Relaxed structures from a DFT study of F on O's site next to P on Si's site in HfSiO4 (I41/amd)

They can include metastable forms, forms that only their symmetry keeps from distorting, and reference structures, such as a clean host or a free molecule. Many lattices were held, and may come from another functional. Learned potentials proposed many of the starting structures, and made any amorphous part.

A supercell with the defect (1 F, 30 Hf, 119 O, 1 P and 29 Si atoms, charge +1, net moment 1 μB), relaxed in HSE06:
180
Lattice="9.8718 3.2906 8.9562 3.2906 -9.8718 -8.9562 -3.2906 9.8718 -8.9562" pbc="T T T"
O 0.004 0.43 -16.755
Si 0.008 1.645 -15.676
O 1.205 -1.652 -15.263
O 1.22 1.641 -14.594
Hf 3.295 1.643 -14.179
O 3.291 -0.443 -13.783
O 0.005 3.717 -13.101
Si 3.306 -1.647 -12.69
Hf 0.006 1.643 -12.688
O 2.082 -4.938 -12.281
O 2.081 1.637 -12.28
O 4.507 1.645 -12.273
O 2.091 -1.647 -11.608
O 4.526 -1.634 -11.617
Si 3.295 -4.937 -11.198
Si 3.291 1.639 -11.194
Hf -0.004 4.929 -11.198
O 0.002 0.43 -10.785
O 6.577 0.452 -10.756
O -0.001 2.855 -10.786
O 6.578 2.877 -10.782
O 3.297 -6.148 -10.115
O 3.298 -3.721 -10.12
O 3.294 0.429 -10.11
O 3.287 2.854 -10.115
Hf 3.292 -8.227 -9.701
Hf 3.285 -1.645 -9.703
Si 0 1.643 -9.703
Si 6.574 1.671 -9.689
Hf 3.29 4.92 -9.725
O 1.21 -1.648 -9.293
O 5.37 -1.644 -9.294
O -1.212 4.936 -9.294
O 1.214 4.932 -9.298
O 5.367 4.942 -9.295
O 5.376 -4.929 -8.629
O 1.211 1.645 -8.619
O 5.361 1.668 -8.61
O 7.789 1.666 -8.613
O -1.216 8.217 -8.614
Hf 3.307 -4.938 -8.22
Si 6.58 -1.643 -8.207
Hf 3.286 1.646 -8.206
Si 0.003 4.932 -8.214
Si 6.58 4.942 -8.211
O 3.292 6.153 -7.853
O 3.298 -7.013 -7.802
O 3.287 -2.863 -7.806
O 3.286 -0.434 -7.801
O 3.29 3.732 -7.803
O 6.583 -2.858 -7.132
O 6.578 -0.427 -7.132
O -0.002 3.721 -7.129
O 6.583 3.732 -7.124
O 0.01 6.148 -7.13
O 6.573 6.157 -7.128
Hf 6.588 -4.939 -6.721
Si 3.285 -1.65 -6.722
Hf -0.001 1.64 -6.719
Hf 6.576 1.651 -6.713
Si 3.292 4.95 -6.728
Hf -0.052 8.22 -6.711
O 2.088 -4.945 -6.308
O 4.511 -4.939 -6.313
O 2.074 1.64 -6.304
O 4.5 1.642 -6.301
O 8.654 1.645 -6.306
O 2.1 8.162 -6.254
O 4.484 8.165 -6.255
O 2.072 -1.656 -5.639
O 4.499 -1.65 -5.644
O 8.659 -1.643 -5.644
O 2.078 4.918 -5.633
O 4.506 4.919 -5.632
O 8.664 4.939 -5.638
P 3.293 7.422 -5.618
Si 3.305 -4.943 -5.225
Hf 6.579 -1.644 -5.242
Si 3.287 1.624 -5.225
Si 9.862 1.645 -5.222
Hf -0.012 4.922 -5.227
Hf 6.599 4.928 -5.225
O 6.587 -6.152 -4.818
O 6.583 -3.723 -4.821
O -0.004 0.428 -4.812
O 6.579 0.433 -4.815
O 0.001 2.854 -4.813
O 6.58 2.859 -4.814
O 0.011 7.007 -4.815
O 6.573 7.01 -4.814
O 3.291 -3.73 -4.145
O 9.874 -3.712 -4.145
O 3.286 0.418 -4.139
O 9.873 0.434 -4.142
O 3.288 2.836 -4.135
O 9.873 2.859 -4.144
O 3.293 7.071 -4.122
F 3.292 9.517 -4.037
Si 6.583 -4.936 -3.74
Hf 3.282 -1.658 -3.74
Hf 9.875 -1.638 -3.738
Si 0 1.641 -3.73
Si 6.581 1.644 -3.732
Hf 3.293 4.852 -3.702
Si 6.567 8.228 -3.733
O 1.209 -1.653 -3.322
O 5.361 -1.644 -3.344
O 7.798 -1.638 -3.344
O 1.222 4.932 -3.322
O 5.365 4.933 -3.32
O 7.794 4.934 -3.324
O 5.369 -4.939 -2.657
O 7.795 -4.934 -2.655
O 5.367 1.649 -2.65
O 7.794 1.65 -2.65
O 5.348 8.24 -2.659
O 7.783 8.227 -2.652
O 1.216 1.642 -2.649
Si 6.58 -1.642 -2.284
Hf 9.874 -4.916 -2.236
Hf 3.29 1.619 -2.228
Hf 9.877 1.648 -2.241
Si 6.583 4.94 -2.24
Hf 3.291 8.268 -2.202
O 3.295 6.152 -1.852
O 3.294 -2.866 -1.826
O 9.868 -2.849 -1.825
O 3.291 -0.443 -1.824
O 9.873 -0.427 -1.827
O 3.296 3.72 -1.828
O 6.581 -2.846 -1.191
O 6.579 -0.43 -1.19
O 6.582 3.726 -1.156
O 6.58 6.153 -1.161
O 6.573 10.304 -1.156
Hf 6.584 1.667 -0.752
Si 3.299 4.949 -0.753
Si 3.286 -1.656 -0.744
Si 9.878 -1.637 -0.745
Hf 6.586 8.227 -0.747
O 11.086 -4.926 -0.333
O 2.084 1.637 -0.335
O 4.509 1.633 -0.336
O 8.655 1.639 -0.337
O 4.5 8.231 -0.338
O 4.503 -1.644 0.343
O 8.662 -1.634 0.343
O 11.091 -1.644 0.339
O 4.51 4.94 0.329
O 8.657 4.93 0.334
Hf 6.582 -1.614 0.613
Si 3.297 1.637 0.748
Si 9.868 1.641 0.745
Hf 6.567 11.517 0.74
Hf 6.585 4.931 0.75
O 6.582 0.4 1.155
O 6.58 2.834 1.163
O 6.584 7.012 1.152
O 6.58 9.44 1.152
O 3.303 0.419 1.827
O 9.862 0.422 1.824
O 3.299 2.851 1.827
O 9.867 2.851 1.83
Hf 9.926 -1.646 2.245
Si 6.581 1.613 2.245
Si 6.58 8.226 2.233
O 5.371 4.937 2.646
O 7.796 4.939 2.648
O 5.373 1.623 3.333
O 7.79 1.624 3.332
O 7.794 8.231 3.316
Hf 9.867 1.644 3.732
Si 6.583 4.95 3.728
O 9.872 -0.44 4.129
O 6.582 3.739 4.813
Hf 6.581 1.699 5.24
O 8.653 1.647 5.64
O 8.659 4.938 6.309
Si 9.87 1.645 6.718
O 9.873 2.858 7.799
